Simulation summary

Task: estimate the SevenNet-l3i5 (machine-learned potential) result for Pb$_{3}$HgSe$_{2}$Te$_{2}$ (Cmmm, no. 65) (-1.2% biaxial strain in the (010) plane).
Answer: V/N 30.8 A^3/atom

Task: estimate the PBEsol result for Sn$_{4}$Si$_{7}$C (Pm, no. 6).
Answer: V/N 22.1 A^3/atom

Task: estimate the SevenNet-0 (machine-learned potential) result for B$_{7}$NP$_{6}$ (I$\bar{4}$m2, no. 119) (+1.5% biaxial strain in the (001) plane).
Answer: V/N 11.0 A^3/atom

Q: What does r2SCAN give for Hf6RuGa2 (P-62m) (at 8 GPa)?
A: The V/N is 18.4 A^3/atom.

Q: What does OFR2 give for yttrium indium gallium antimonide (Y$_{2}$InGa$_{2}$Sb$_{5}$) (I4mm, no. 107)?
A: The V/N is 26.8 A^3/atom.

Q: What does PBEsol give for strontium gold aluminum germanide (SrAuAl$_{2}$Ge) (I4mm, no. 107)?
A: The V/N is 20.6 A^3/atom.

Task: estimate the HSE06 result for Li$_{6}$PO$_{5}$I (F$\bar{4}$3m, no. 216) (+1% biaxial strain in the (001) plane).
Answer: V/N 11.6 A^3/atom

Task: estimate the PBEsol result for strontium aluminum germanide (Sr$_{3}$Al$_{2}$Ge$_{2}$) (Immm, no. 71).
Answer: V/N 27.5 A^3/atom

Task: estimate the rVV10 result for C$_{8}$H$_{20}$AsLiO$_{4}$ (C2/c, no. 15) (at 3 GPa).
Answer: V/N 7.6 A^3/atom

Task: estimate the PET-MAD-S 1.6 (machine-learned potential) result for Al$_{2}$Cu$_{2}$PtIrHf$_{2}$ (P$\bar{4}$m2, no. 115).
Answer: V/N 15.4 A^3/atom

Task: estimate the PBE+U result for lanthanum iron oxide (La$_{3}$FeO$_{6}$) (Cmc2$_{1}$, no. 36).
Answer: V/N 16.1 A^3/atom

Task: estimate the r2SCAN result for Mg$_{2}$STe (Pmc2$_{1}$, no. 26).
Answer: V/N 27.6 A^3/atom